Calculated properties

Q: What does rVV10 give for C6H4Te4 (No. 14)?
A: The atomic volume is 18.4 Å³ per atom.

Task: estimate the SCAN result for calcium lanthanum tin oxide (CaLa2SnO6) (No. 148).
Answer: atomic volume 14.4 Å³ per atom

Q: What does r2SCAN give for intermetallic Cu3AuPd6 (No. 5)?
A: The atomic volume is 14.3 Å³ per atom.

Task: estimate the HSE06 result for WSe3O12 (No. 5) (+1% uniaxial deformation along [001]).
Answer: atomic volume 9.6 Å³ per atom